Computed values

formula	symmetry	method	computed offset of the absorption onset above the band gap [eV]	energy at which direct absorption first reaches 10 per micrometre [eV]	α_dir(589 nm) [per μm]	η_max of an ideal 0.5 μm thick solar cell (direct transitions only) [%]
Cs2PtNpO6	I4/mmm	r²SCAN shifted to the HSE06 gap	0.48	2.24	4.3	17.1
Ag2CdGeS4	I-42m	r²SCAN shifted to the HSE06 gap	0.04	2.90	3.4	27.6
HgGaAlTe4	I-4	r²SCAN shifted to the HSE06 gap + SOC	0.13	2.41	2.4	25.4
NaGdPdO3	C2/m	r²SCAN shifted to the HSE06 gap	0.60	3.38	0.00	5.4